Task: estimate the HSE result for a neutral Sb vacancy in Ge2BiSbSe5 (space group Cm) (36-atom cell).
Answer: calculated widest gap near the Fermi level 0.433 eV and calculated gap between filled and empty levels 0.000 eV